Relaxed structures from a DFT study of Se on Si's site next to interstitial Cl in Si (Fd-3m)

They can include metastable forms and reference structures, such as a clean host or a free molecule. Learned potentials proposed many of the starting structures, and made any amorphous part.

A periodic cell (ClSeSi215, net moment 1 μB), relaxed in HSE06:
217
Lattice="16.3327 0 0 0 0 16.3327 0 -16.3327 0" pbc="T T T"
Cl 5.262 -0.19 0.448
Si 3.175 -2.269 0.6
Si 0.672 -15.666 0.671
Si 11.584 -15.638 0.693
Si 3.439 -12.948 0.662
Si 14.301 -12.928 0.683
Si 8.984 -12.793 0.705
Si 0.694 -10.22 0.684
Si 6.14 -10.193 0.693
Si 11.614 -10.164 0.699
Si 3.399 -7.492 0.679
Si 8.849 -7.477 0.683
Si 14.269 -7.508 0.689
Si 0.578 -4.867 0.685
Si 6.112 -4.773 0.671
Si 11.557 -4.751 0.684
Si 8.829 -2.006 0.662
Si 14.285 -2.046 0.679
Se 7.002 -14.775 1.49
Si 15.659 -14.294 2.039
Si 2.069 -11.589 2.04
Si 12.959 -11.552 2.048
Si 4.766 -8.84 2.046
Si 10.226 -8.818 2.048
Si 15.663 -8.849 2.04
Si 2.036 -6.133 2.037
Si 7.483 -6.119 2.039
Si 12.928 -6.114 2.04
Si 4.735 -3.393 1.986
Si 10.188 -3.376 2.04
Si 15.644 -3.409 2.037
Si 2.051 -0.709 1.986
Si 12.937 -0.678 2.046
Si 10.263 -14.253 2.07
Si 7.524 -11.514 2.07
Si 4.759 -14.094 2.232
Si 7.683 -0.685 2.233
Si 3.433 -15.679 3.368
Si 14.3 -15.65 3.405
Si 0.695 -12.938 3.397
Si 11.614 -12.904 3.426
Si 3.41 -10.204 3.407
Si 8.873 -10.163 3.426
Si 14.312 -10.2 3.412
Si 0.684 -7.488 3.405
Si 6.127 -7.477 3.405
Si 11.577 -7.465 3.412
Si 3.404 -4.754 3.385
Si 14.29 -4.761 3.405
Si 8.839 -4.749 3.397
Si 0.69 -2.04 3.385
Si 6.099 -2.012 3.368
Si 11.573 -2.034 3.407
Si 8.996 -15.609 3.544
Si 6.168 -12.782 3.544
Si 2.069 -14.302 4.737
Si 7.476 -3.376 4.737
Si 7.522 -14.255 4.814
Si 12.958 -14.284 4.78
Si 10.222 -11.555 4.774
Si 15.67 -11.571 4.764
Si 2.042 -8.847 4.761
Si 7.493 -8.819 4.78
Si 12.937 -8.84 4.765
Si 4.761 -6.116 4.755
Si 10.206 -6.107 4.764
Si 15.652 -6.125 4.758
Si 2.045 -3.4 4.751
Si 12.93 -3.402 4.761
Si 4.772 -0.672 4.769
Si 15.662 -0.683 4.755
Si 4.759 -11.483 4.852
Si 10.294 -0.686 4.852
Si 0.694 -15.652 6.112
Si 6.138 -15.639 6.13
Si 3.409 -12.932 6.124
Si 14.312 -12.923 6.135
Si 0.691 -10.211 6.127
Si 11.58 -10.198 6.134
Si 3.406 -7.484 6.117
Si 8.854 -7.465 6.135
Si 14.295 -7.483 6.126
Si 0.681 -4.764 6.113
Si 6.125 -4.751 6.112
Si 11.567 -4.754 6.127
Si 3.404 -2.041 6.117
Si 8.845 -2.035 6.124
Si 14.293 -2.038 6.117
Si 11.623 -15.634 6.177
Si 8.874 -12.903 6.167
Si 6.143 -10.155 6.177
Si 4.768 -14.288 7.49
Si 10.228 -14.282 7.513
Si 15.667 -14.295 7.485
Si 2.044 -11.58 7.486
Si 12.939 -11.567 7.491
Si 7.495 -11.549 7.513
Si 15.654 -8.851 7.482
Si 4.76 -8.825 7.506
Si 10.211 -8.839 7.491
Si 2.036 -6.131 7.471
Si 7.482 -6.11 7.485
Si 12.926 -6.124 7.482
Si 4.762 -3.402 7.479
Si 10.198 -3.401 7.486
Si 15.646 -3.409 7.471
Si 2.043 -0.683 7.479
Si 7.489 -0.676 7.49
Si 12.952 -0.684 7.506
Si 3.402 -15.654 8.841
Si 14.293 -15.647 8.845
Si 0.687 -12.935 8.85
Si 3.407 -10.218 8.844
Si 0.68 -7.492 8.84
Si 6.13 -7.485 8.844
Si 3.398 -4.774 8.827
Si 8.843 -4.757 8.85
Si 14.285 -4.764 8.84
Si 0.67 -2.046 8.827
Si 6.123 -2.042 8.841
Si 11.559 -2.038 8.844
Si 8.851 -15.649 8.851
Si 6.129 -12.927 8.851
Si 11.582 -12.921 8.867
Si 8.856 -10.195 8.867
Si 14.296 -10.208 8.851
Si 11.57 -7.481 8.851
Si 2.043 -14.3 10.208
Si 7.487 -14.29 10.208
Si 12.935 -14.293 10.219
Si 4.765 -11.575 10.213
Si 10.211 -11.566 10.223
Si 15.654 -11.578 10.206
Si 2.035 -8.867 10.196
Si 7.484 -8.842 10.219
Si 12.928 -8.85 10.208
Si 4.75 -6.153 10.178
Si 10.199 -6.123 10.206
Si 15.642 -6.135 10.197
Si 2.022 -3.423 10.177
Si 7.478 -3.402 10.208
Si 12.911 -3.41 10.196
Si 4.755 -0.689 10.199
Si 10.203 -0.68 10.213
Si 15.624 -0.695 10.179
Si 0.628 -15.659 11.518
Si 6.119 -4.817 11.517
Si 3.379 -2.066 11.531
Si 6.119 -15.658 11.556
Si 11.561 -15.65 11.576
Si 3.408 -12.942 11.577
Si 8.844 -12.934 11.579
Si 14.299 -12.933 11.574
Si 0.681 -10.223 11.567
Si 6.127 -10.216 11.576
Si 11.571 -10.206 11.579
Si 3.397 -7.511 11.55
Si 8.845 -7.479 11.574
Si 14.286 -7.492 11.568
Si 0.668 -4.777 11.556
Si 11.554 -4.764 11.567
Si 8.836 -2.037 11.577
Si 14.266 -2.048 11.55
Si 4.721 -3.5 12.837
Si 1.946 -0.723 12.838
Si 4.759 -14.323 12.934
Si 10.193 -14.292 12.949
Si 15.656 -14.297 12.932
Si 2.047 -11.579 12.934
Si 7.485 -11.584 12.949
Si 12.935 -11.576 12.929
Si 4.763 -8.852 12.926
Si 15.644 -8.866 12.921
Si 10.202 -8.842 12.929
Si 2.019 -6.166 12.902
Si 7.48 -6.122 12.932
Si 12.911 -6.133 12.921
Si 10.198 -3.397 12.934
Si 15.611 -3.426 12.902
Si 7.454 -0.686 12.934
Si 12.925 -0.682 12.926
Si 3.28 -15.688 14.162
Si 6.089 -2.165 14.161
Si 8.835 -15.677 14.311
Si 14.288 -15.655 14.287
Si 0.696 -12.944 14.299
Si 6.1 -12.942 14.311
Si 11.575 -12.927 14.295
Si 3.404 -10.209 14.29
Si 8.85 -10.202 14.295
Si 14.292 -10.219 14.295
Si 0.664 -7.512 14.285
Si 6.122 -7.489 14.287
Si 11.559 -7.485 14.295
Si 3.369 -4.816 14.262
Si 14.266 -4.78 14.285
Si 8.833 -4.749 14.299
Si 0.629 -2.076 14.262
Si 11.568 -2.041 14.29
Si 4.301 -1.143 15.235
Si 2.055 -14.328 15.649
Si 7.674 -14.103 15.609
Si 10.293 -11.484 15.64
Si 12.938 -8.839 15.647
Si 15.591 -6.186 15.635
Si 4.752 -6.136 15.641
Si 1.862 -3.582 15.591
Si 7.449 -3.389 15.649
Si 15.641 -0.693 15.641
Si 12.939 -14.287 15.653
Si 4.773 -11.551 15.659
Si 15.663 -11.576 15.652
Si 2.04 -8.854 15.65
Si 7.49 -8.838 15.653
Si 10.201 -6.114 15.652
Si 12.923 -3.405 15.65
Si 10.226 -0.671 15.659

A periodic cell (ClSeSi215, charge +1), relaxed in HSE06:
217
Lattice="16.3327 0 0 0 0 16.3327 0 -16.3327 0" pbc="T T T"
Si 3.385 -2.02 0.643
Si 6.124 -15.65 0.681
Si 11.515 -15.622 0.716
Si 3.393 -12.937 0.677
Si 8.821 -12.911 0.688
Si 14.266 -12.89 0.705
Si 0.679 -10.203 0.683
Si 6.116 -10.205 0.677
Si 11.558 -10.188 0.686
Si 3.402 -7.49 0.676
Si 8.85 -7.479 0.678
Si 14.29 -7.479 0.681
Si 6.134 -4.77 0.675
Si 0.651 -4.731 0.651
Si 11.578 -4.747 0.681
Si 8.841 -2.04 0.686
Si 0.644 -15.52 0.805
Si 14.063 -1.955 0.908
Si 4.755 -14.293 2.038
Si 2.033 -11.57 2.041
Si 7.467 -11.557 2.049
Si 4.755 -8.849 2.041
Si 10.202 -8.833 2.048
Si 15.65 -8.84 2.041
Si 2.035 -6.101 2.017
Si 7.487 -6.124 2.043
Si 12.931 -6.114 2.04
Si 4.745 -3.406 2.015
Si 10.2 -3.398 2.049
Si 15.624 -3.345 2.034
Si 2.002 -0.679 2.031
Si 7.479 -0.679 2.044
Si 10.166 -14.263 2.066
Si 15.607 -14.197 2.14
Si 12.909 -11.539 2.063
Si 12.749 -0.618 2.223
Si 3.39 -15.658 3.387
Si 8.821 -15.645 3.419
Si 6.111 -12.927 3.403
Si 11.555 -12.916 3.417
Si 3.399 -10.211 3.397
Si 8.841 -10.202 3.404
Si 14.286 -10.188 3.414
Si 0.679 -7.472 3.388
Si 6.124 -7.489 3.394
Si 11.568 -7.475 3.403
Si 3.396 -4.76 3.391
Si 8.846 -4.767 3.401
Si 14.29 -4.747 3.393
Si 0.666 -2.032 3.414
Si 6.112 -2.044 3.388
Si 14.256 -15.622 3.457
Si 0.673 -12.879 3.456
Si 11.465 -2.047 3.507
Si 2.039 -8.845 4.749
Si 4.764 -6.127 4.746
Si 2.035 -14.292 4.759
Si 7.467 -14.282 4.772
Si 12.906 -14.262 4.806
Si 4.756 -11.567 4.762
Si 10.198 -11.558 4.774
Si 15.637 -11.54 4.792
Si 7.483 -8.844 4.763
Si 12.923 -8.833 4.77
Si 10.207 -6.12 4.765
Si 15.649 -6.116 4.753
Si 2.039 -3.4 4.757
Si 7.483 -3.402 4.752
Si 12.922 -3.398 4.772
Si 4.756 -0.681 4.752
Si 10.147 -0.663 4.825
Si 15.639 -0.669 4.775
Si 6.115 -15.655 6.123
Si 0.678 -15.647 6.127
Si 3.401 -12.934 6.116
Si 8.842 -12.928 6.13
Si 0.685 -10.206 6.124
Si 6.126 -10.212 6.12
Si 11.568 -10.202 6.131
Si 3.41 -7.496 6.104
Si 8.85 -7.487 6.121
Si 14.294 -7.479 6.122
Si 0.683 -4.767 6.115
Si 6.133 -4.774 6.105
Si 11.571 -4.767 6.126
Si 3.406 -2.044 6.114
Si 8.825 -2.049 6.147
Si 14.286 -2.04 6.13
Si 11.552 -15.645 6.151
Si 14.284 -12.911 6.15
Si 4.759 -14.287 7.479
Si 10.2 -14.282 7.504
Si 15.652 -14.288 7.49
Si 2.041 -11.581 7.482
Si 7.484 -11.568 7.488
Si 12.923 -11.557 7.505
Si 4.767 -8.853 7.477
Si 15.648 -8.866 7.464
Si 10.209 -8.844 7.489
Si 2.048 -6.141 7.458
Si 7.493 -6.127 7.478
Si 12.928 -6.124 7.484
Si 4.782 -3.409 7.457
Si 10.22 -3.402 7.489
Si 15.654 -3.408 7.476
Si 2.047 -0.68 7.474
Si 7.494 -0.674 7.478
Si 12.928 -0.679 7.493
Si 3.407 -15.653 8.835
Si 14.291 -15.65 8.848
Si 6.129 -12.939 8.843
Si 3.413 -10.228 8.833
Si 8.852 -10.212 8.846
Si 0.7 -7.538 8.793
Si 6.137 -7.497 8.835
Si 11.578 -7.489 8.848
Si 3.431 -4.788 8.802
Si 8.867 -4.774 8.838
Si 14.297 -4.77 8.838
Si 0.696 -2.054 8.825
Si 6.17 -2.06 8.802
Si 8.849 -15.655 8.857
Si 0.682 -12.939 8.855
Si 11.568 -12.927 8.861
Si 14.295 -10.205 8.856
Si 11.584 -2.044 8.86
Si 15.642 -6.217 10.117
Si 2.077 -3.428 10.147
Si 4.854 -0.662 10.118
Si 2.046 -14.307 10.221
Si 7.493 -14.287 10.212
Si 12.934 -14.293 10.216
Si 4.769 -11.583 10.203
Si 10.21 -11.567 10.216
Si 15.653 -11.576 10.213
Si 2.051 -8.873 10.187
Si 7.495 -8.853 10.205
Si 12.93 -8.849 10.216
Si 4.78 -6.137 10.192
Si 10.225 -6.127 10.208
Si 7.514 -3.409 10.19
Si 12.956 -3.406 10.227
Si 10.22 -0.681 10.215
Si 15.665 -0.691 10.184
Si 0.723 -4.911 11.415
Si 3.547 -2.064 11.424
Si 3.432 -7.528 11.54
Si 6.17 -4.788 11.541
Si 0.654 -15.671 11.579
Si 6.136 -15.653 11.564
Si 11.585 -15.658 11.582
Si 3.401 -12.936 11.571
Si 8.855 -12.934 11.571
Si 14.294 -12.937 11.579
Si 0.684 -10.213 11.564
Si 6.138 -10.228 11.559
Si 11.575 -10.211 11.573
Si 8.868 -7.496 11.561
Si 14.296 -7.49 11.57
Si 11.581 -4.76 11.576
Si 8.857 -2.044 11.566
Si 14.328 -2.02 11.587
Si 15.666 -3.586 12.744
Si 2.222 -0.654 12.75
Si 4.751 -14.307 12.926
Si 10.212 -14.292 12.937
Si 2.043 -11.569 12.928
Si 7.49 -11.581 12.931
Si 12.93 -11.57 12.939
Si 4.784 -8.873 12.921
Si 15.656 -8.853 12.926
Si 10.223 -8.845 12.933
Si 2.076 -6.181 12.896
Si 7.514 -6.141 12.923
Si 12.955 -6.101 12.937
Si 4.824 -3.428 12.894
Si 10.215 -3.4 12.933
Si 7.497 -0.68 12.924
Si 15.649 -14.291 12.964
Si 12.941 -0.679 12.97
Se 1.57 -2.866 13.402
Si 3.557 -4.911 14.249
Si 3.393 -15.671 14.318
Si 8.845 -15.647 14.294
Si 14.167 -15.52 14.328
Si 0.675 -12.913 14.297
Si 6.116 -12.939 14.29
Si 11.516 -12.879 14.298
Si 3.408 -10.213 14.287
Si 8.848 -10.206 14.287
Si 14.289 -10.203 14.293
Si 0.694 -7.498 14.277
Si 6.179 -7.538 14.272
Si 11.583 -7.472 14.293
Si 8.857 -4.767 14.289
Si 14.321 -4.731 14.321
Si 6.146 -2.054 14.276
Si 11.557 -2.032 14.306
Cl 16.145 -1.828 15.161
Si 2.046 -8.853 15.649
Si 15.663 -6.138 15.641
Si 2.228 -3.586 15.639
Si 4.788 -0.691 15.64
Si 2.008 -14.291 15.656
Si 7.481 -14.288 15.653
Si 12.832 -14.197 15.697
Si 4.759 -11.576 15.651
Si 15.643 -11.559 15.662
Si 10.18 -11.54 15.667
Si 7.508 -8.866 15.656
Si 12.931 -8.84 15.654
Si 4.854 -6.217 15.663
Si 10.219 -6.116 15.655
Si 7.496 -3.408 15.651
Si 12.937 -3.345 15.681
Si 10.196 -0.669 15.666
Si 15.197 -0.267 16.108

A periodic cell (ClSeSi215, charge +1), relaxed in HSE06:
217
Lattice="16.3327 0 0 0 0 16.3327 0 -16.3327 0" pbc="T T T"
Cl 5.256 -0.19 0.466
Si 3.175 -2.27 0.594
Si 0.668 -15.668 0.671
Si 11.59 -15.638 0.693
Si 3.44 -12.949 0.658
Si 14.301 -12.928 0.682
Si 8.991 -12.786 0.702
Si 0.695 -10.222 0.683
Si 6.14 -10.187 0.693
Si 11.614 -10.164 0.699
Si 3.397 -7.492 0.678
Si 8.85 -7.477 0.682
Si 14.269 -7.509 0.688
Si 0.576 -4.869 0.685
Si 6.11 -4.777 0.671
Si 11.555 -4.75 0.683
Si 8.829 -2.005 0.658
Si 14.285 -2.048 0.678
Se 7.014 -14.764 1.505
Si 15.659 -14.295 2.039
Si 2.068 -11.589 2.045
Si 12.958 -11.552 2.047
Si 15.664 -8.851 2.041
Si 4.765 -8.838 2.047
Si 10.225 -8.819 2.047
Si 2.034 -6.134 2.036
Si 7.483 -6.119 2.039
Si 12.926 -6.114 2.041
Si 4.735 -3.397 1.983
Si 10.189 -3.378 2.045
Si 15.644 -3.411 2.036
Si 2.049 -0.71 1.983
Si 12.939 -0.68 2.047
Si 10.268 -14.256 2.067
Si 7.521 -11.509 2.067
Si 4.777 -14.106 2.224
Si 7.671 -0.668 2.224
Si 3.432 -15.683 3.37
Si 14.301 -15.651 3.406
Si 0.692 -12.938 3.398
Si 11.614 -12.903 3.427
Si 3.408 -10.2 3.409
Si 8.875 -10.164 3.427
Si 14.311 -10.201 3.412
Si 0.682 -7.488 3.406
Si 6.127 -7.477 3.406
Si 11.577 -7.467 3.412
Si 3.401 -4.755 3.385
Si 8.84 -4.753 3.398
Si 14.29 -4.763 3.406
Si 0.69 -2.044 3.385
Si 6.094 -2.013 3.37
Si 11.577 -2.037 3.409
Si 9.001 -15.611 3.549
Si 6.167 -12.777 3.549
Si 2.066 -14.299 4.74
Si 7.478 -3.379 4.74
Si 7.52 -14.258 4.819
Si 12.957 -14.285 4.78
Si 10.224 -11.554 4.776
Si 15.669 -11.57 4.765
Si 2.04 -8.847 4.763
Si 7.492 -8.82 4.78
Si 12.937 -8.841 4.765
Si 4.76 -6.115 4.755
Si 10.208 -6.109 4.765
Si 15.651 -6.127 4.758
Si 2.043 -3.402 4.752
Si 12.931 -3.405 4.763
Si 4.774 -0.671 4.776
Si 15.663 -0.685 4.754
Si 4.753 -11.479 4.856
Si 10.298 -0.692 4.856
Si 0.695 -15.655 6.111
Si 6.138 -15.64 6.137
Si 3.407 -12.932 6.128
Si 14.312 -12.924 6.134
Si 0.689 -10.21 6.128
Si 11.581 -10.197 6.135
Si 3.405 -7.484 6.117
Si 8.854 -7.466 6.134
Si 14.294 -7.484 6.126
Si 0.679 -4.766 6.113
Si 6.123 -4.751 6.111
Si 11.568 -4.756 6.128
Si 3.402 -2.043 6.118
Si 8.846 -2.038 6.128
Si 14.294 -2.04 6.117
Si 11.623 -15.634 6.177
Si 8.876 -12.902 6.167
Si 6.144 -10.155 6.177
Si 4.767 -14.288 7.492
Si 10.228 -14.283 7.512
Si 15.667 -14.295 7.484
Si 2.041 -11.579 7.487
Si 12.939 -11.567 7.491
Si 7.495 -11.55 7.512
Si 15.652 -8.851 7.483
Si 4.759 -8.826 7.505
Si 10.211 -8.839 7.491
Si 2.035 -6.132 7.471
Si 7.482 -6.111 7.484
Si 12.927 -6.125 7.483
Si 4.761 -3.403 7.479
Si 10.199 -3.404 7.487
Si 15.646 -3.41 7.471
Si 2.042 -0.684 7.479
Si 7.49 -0.678 7.492
Si 12.952 -0.686 7.505
Si 3.4 -15.655 8.841
Si 14.292 -15.649 8.844
Si 0.686 -12.935 8.85
Si 3.406 -10.218 8.844
Si 0.679 -7.493 8.84
Si 6.129 -7.486 8.844
Si 3.397 -4.776 8.827
Si 8.843 -4.759 8.85
Si 14.285 -4.766 8.84
Si 0.669 -2.048 8.827
Si 6.122 -2.045 8.841
Si 11.56 -2.039 8.844
Si 8.852 -15.65 8.851
Si 6.128 -12.926 8.851
Si 11.582 -12.921 8.866
Si 8.857 -10.196 8.866
Si 14.296 -10.208 8.85
Si 11.57 -7.482 8.85
Si 2.042 -14.301 10.208
Si 7.487 -14.291 10.208
Si 12.934 -14.293 10.22
Si 4.764 -11.575 10.214
Si 10.213 -11.565 10.222
Si 15.653 -11.578 10.205
Si 2.034 -8.867 10.196
Si 7.485 -8.844 10.22
Si 12.928 -8.85 10.207
Si 4.748 -6.154 10.178
Si 10.199 -6.124 10.205
Si 15.642 -6.136 10.196
Si 2.02 -3.425 10.177
Si 7.477 -3.404 10.208
Si 12.911 -3.411 10.196
Si 4.754 -0.691 10.198
Si 10.203 -0.681 10.214
Si 15.624 -0.697 10.179
Si 0.627 -15.66 11.517
Si 3.395 -7.512 11.55
Si 6.117 -4.818 11.517
Si 3.377 -2.068 11.528
Si 14.265 -2.05 11.55
Si 6.119 -15.659 11.552
Si 11.56 -15.652 11.578
Si 3.406 -12.941 11.576
Si 8.845 -12.933 11.574
Si 14.299 -12.933 11.573
Si 0.68 -10.223 11.566
Si 6.126 -10.218 11.578
Si 11.573 -10.205 11.578
Si 8.845 -7.479 11.573
Si 14.285 -7.492 11.567
Si 0.666 -4.779 11.555
Si 11.555 -4.765 11.566
Si 8.837 -2.039 11.576
Si 4.718 -3.502 12.835
Si 1.943 -0.727 12.836
Si 4.76 -14.326 12.929
Si 10.195 -14.288 12.946
Si 15.656 -14.299 12.931
Si 2.045 -11.579 12.932
Si 7.489 -11.583 12.946
Si 12.937 -11.574 12.926
Si 4.763 -8.852 12.926
Si 15.644 -8.866 12.92
Si 10.203 -8.841 12.926
Si 2.017 -6.168 12.901
Si 7.479 -6.121 12.931
Si 12.911 -6.134 12.92
Si 10.199 -3.4 12.932
Si 15.61 -3.428 12.901
Si 7.452 -0.685 12.929
Si 12.925 -0.682 12.926
Si 3.278 -15.69 14.159
Si 6.088 -2.167 14.158
Si 8.837 -15.68 14.31
Si 14.289 -15.656 14.286
Si 0.696 -12.944 14.297
Si 6.098 -12.941 14.31
Si 11.58 -12.927 14.292
Si 3.402 -10.21 14.288
Si 8.851 -10.197 14.292
Si 14.293 -10.219 14.294
Si 0.664 -7.513 14.284
Si 6.122 -7.489 14.286
Si 11.559 -7.485 14.294
Si 3.367 -4.819 14.261
Si 14.265 -4.781 14.284
Si 8.834 -4.749 14.297
Si 0.626 -2.078 14.261
Si 11.568 -2.043 14.288
Si 4.308 -1.137 15.238
Si 7.666 -14.112 15.625
Si 10.298 -11.48 15.633
Si 12.938 -8.84 15.646
Si 15.591 -6.187 15.634
Si 4.75 -6.137 15.64
Si 1.86 -3.585 15.589
Si 15.64 -0.695 15.64
Si 2.052 -14.332 15.65
Si 12.941 -14.286 15.651
Si 15.664 -11.577 15.652
Si 4.776 -11.546 15.662
Si 2.039 -8.855 15.65
Si 7.491 -8.836 15.651
Si 10.2 -6.114 15.652
Si 7.446 -3.393 15.65
Si 12.923 -3.406 15.65
Si 10.232 -0.669 15.662
